formula  symmetry  system  functional  remark  electron work function [eV]
Nb2SC MAX phase  -  (11-20) facet, slab thickness = 8.2 Å  AM05  -  3.89
Mo1 S3 Se1 Ta1  No. 8  free-standing 2D crystal, 3 monolayers  MVS  doubtful  6.08